DFT results

With LDA on r²SCAN+rVV10 geometries, we obtain for (0001)-oriented wurtzite-type Al0.67Sc0.33N between Ru(0001) electrodes at zero bias (8 cation planes thick, ordered alloy with zigzag chains of the rarer cation, hcp Ru strained to fit the film, abrupt single-domain model, with 1/3 N added for each outermost cation at its top interface, polarized away from the top interface) (remark: not checked against measurements; includes any change in the interface's reconstruction) a nitridation energy of the stoichiometric interface (relative to N2 at 0 K, uncorrected) of 0.37 eV per N added.
Calculations on a shorted capacitor of polar (Pca21) Hf0.5Zr0.5O2 (111) between Ir(111) electrodes (6 cation planes thick, ordered alloy, fcc Ir strained to fit the film, abrupt single-domain model, polarization counted from cubic fluorite, with 1/2 N added for each outermost cation at its top interface, polarized away from the top interface) with RPBE on r²SCAN+rVV10 geometries (remark: not checked against measurements; includes any change in the interface's reconstruction) yield a nitridation energy of the stoichiometric interface (relative to N2 at 0 K, uncorrected) of 0.58 eV per N added.